Computed values

Formula	Space group	measured	Theory	Remark	Enthalpy of formation [eV/atom]
MgHg2ZnTe4	R3m	-	r2SCAN+rVV10+SOC	-	-0.5
CuIrGeS4	Imma, no. 74	-	r²SCAN	-	-0.5
CaMgAsH	P4/nmm, no. 129	-	PET-OMAD-S (machine-learned potential)	-	-0.8
ScV3Ru4	P4/mmm	-	OFR2	doubtful: it includes the strain energy of another functional's geometry	-0.3
LiZrIrSn	F-43m, no. 216	-	GGA-PBEsol	-	-0.8
Ca2Rh2Hg	Immm, no. 71	-	optB88-vdW	doubtful: it includes the strain energy of another functional's geometry	-0.5
ordered Zr0.5Ti0.5As	P-3m1, no. 164	-	AM05	-	-0.9
TaNb2V2N5	P3m1, no. 156	-	GGA-PBEsol	-	-1.3
InGaAsSb	I2_12_12_1, no. 24	-	r2SCAN+D3(BJ)	doubtful: it includes the strain energy of another functional's geometry	-0.3
Pd2Zn3	P-3m1, no. 164	-	r²SCAN	-	-0.4
Ag2CdThTe4	P2/m, no. 10	-	MS0	doubtful: it includes the strain energy of another functional's geometry	-0.5
In2PSb	Cm	-	r2SCAN+D3(BJ)	-	-0.3
Hf2Ti2N3	I4/mmm, no. 139	-	r2SCAN+rVV10	doubtful: it includes the strain energy of another functional's geometry	-1.8
BaSr2CoSi2O8	P-3m1, no. 164	-	r²SCAN	-	-3.0
ZrV2N3	P4/nmm	-	PET-OMat-S (machine-learned potential)	-	-1.2
Nb6Pt3Cu2Ni	C2/m, no. 12	-	r²SCAN	-	-0.4
Ba2PdAgC	P4/mmm, no. 123	-	HSE	doubtful: it includes the strain energy of another functional's geometry	-0.1
Cu2ZnGeSe2S2	C2	-	SevenNet-l3i5 (machine-learned potential)	-	-0.4
MgV2Rh3	P4/mmm, no. 123	-	r²SCAN	-	-0.4
MoCu2Al	P4mm, no. 99	-	MACE-MPA-0 (machine-learned potential)	-	0.0
Ca4La4IrRu	I4/mmm, no. 139	-	PET-OMAD-S (machine-learned potential)	-	-0.2
MnRu4Ga3	R-3m	-	PET-OMat-S (machine-learned potential)	not the ground state	-0.3
La2PtTe	R-3m	-	GGA-PBEsol	-	-1.3
cubic TiAl3	-	TiAl3 (I4/mmm): formation enthalpy = -35 kcal/mol (298 K)	BEEF-vdW	-	-0.4
ZrTiGe2Si2	C2/m, no. 12	-	PET-OMAD-S (machine-learned potential)	-	-0.4
Ti3Ir2Ge3	P-62m	-	r²SCAN	-	-0.7
Ti2PdTe3Se3	R3	-	vdW-DF-cx	doubtful: it includes the strain energy of another functional's geometry	-0.7
Zr6CB5	P4/mmm	-	r²SCAN	-	-0.5
YInCu2Te4	P2/m, no. 10	-	AM05	doubtful: it includes the strain energy of another functional's geometry	-0.5
NaCdP	P-6m2, no. 187	-	r²SCAN	-	-0.3
VGaFe2	P4/mmm, no. 123	-	r²SCAN	-	0.0
MgCd2HgO4	R3m	-	r²SCAN	-	-1.3